1. α-quartz SiO2 [P3221], Cu on Si's site, charge -1, spin 1, about C2 symmetry, nucleus: O with 2 Si at 1.60 to 1.62 Å, 4.33 Å from the atom with the most spin, mean of 2 alike: DD-PBE0 on HSE06 geometries ¹⁷O isotropic hyperfine coupling constant -2.70 MHz, ¹⁷O anisotropic hfi parameter (A∥ − a)/2 -0.60 MHz, nuclear quadrupole coupling constant of ¹⁷O -5.55 MHz, net spin within the atom's Voronoi cell 0.006 electrons
2. monoclinic HfO₂, Co_Hf, charge -1, spin 2, about C1 symmetry, nucleus: O with 3 Hf at 2.12 to 2.22 Å and 1 Co at 2.17 Å, 2.17 Å from the atom with the most spin: r²SCAN on HSE06 geometries (remark: in a test radical the isotropic part was over 25% off the all-electron value) ¹⁷O isotropic hyperfine coupling constant -11.5 MHz, ¹⁷O anisotropic hfi parameter (A∥ − a)/2 -3.96 MHz